c-BN, C-for-N substitution (CN), total spin moment of 1 μB in the 0 charge state and 0 μB in the -1 charge state | r²SCAN (remark: from an extrapolated curve; such values missed their lab check) | Franck–Condon shift d_FC in charge state 0, from the geometry of charge state -1: 0.45 eV | S (q = 0, from the q = -1 geometry): 4.1